Calculated properties

tetragonal La2Ir2In (P4/mbm); r²SCAN; width of hyperbolic range 0.00 eV; mean interband ε2 from 800 to 2500 nm 46
ThCr2Si2-type NdCo2Si2; r²SCAN; width of hyperbolic range 0.00 eV; mean interband ε2 from 800 to 2500 nm 26